Simulation summary

Compound; Space group; Functional; Density of states within about 0.4 eV of the Fermi level [states/eV per atom]
SrCa2As2P; Amm2; LDA; 0.087